DFT results

r2SCAN+U+rVV10 predicts that brucite-type manganous hydroxide has a mean spins with what they induce (Mn) of 5 μB.
r2SCAN gives monoclinic MnSbO2At (space group No. 11) a mean spins with what they induce (Mn) of 4.95 μB.